DFT results

UCu4In (F-43m) was studied in GGA-PBE, where its maximum local magnetic moment equals 2.34 Bohr magnetons, its magnetization equals 0.00 T, its absolute DOS spin polarization at EF equals 0.0 % and its energy of the lowest non-ferromagnetic order relative to the ferromagnetic state equals -40 meV per magnetic atom.
Within r²SCAN, Cs4BSe2I3 (P2/m) is found to have an E_f of -1.3 eV/atom.
Ti2AsTe2 (P-3m1) was studied in r2SCAN+D4, where its calculated density equals 6.01 g/cm3, its decomposition energy ΔEd (compound minus competing phases) equals -2 meV per atom and its DOS at the Fermi level equals 0.44 per eV per atom.
Mg2AuIn2 (Cmmm) was studied in GGA-PBE, where its elastic shear modulus equals 13 GPa and its elastic modulus equals 37 GPa.
Within r²SCAN, Cs2RuAsH6 (P-3m1) is found to have a calculated density of 4.21 g/cm3, a cohesive energy of 2.45 eV/atom and a DOS at the Fermi level of 0.18 per eV per atom.
Ag2AcBS4 (I-42m) was studied in r²SCAN, where its net magnetization equals 0.0 μB/atom.
Cu4Au2O7 (C2) was studied in r2SCANh, where its volume equals 12 Å^3/atom.
The (101) surface of chalcopyrite CuGaTe2 (I-42d) was studied in r²SCAN, where its specific surface energy equals 0.4 J/m^2.
Within GGA-PBE, Bi5Br9F6 (P3) is found to have a net magnetization of 0.0 μB/atom.
Cs2BaW2O8 (R-3m) was studied in r²SCAN, where its volume equals 20 Å^3/atom.
Within r²SCAN, Cr3GeC (Pm-3m) is found to have an E_f of 0.1 eV/atom.
Within r2SCAN+rVV10, Ca3GaP3 (Pnma) is found to have a calculated bandgap of 0.9 eV.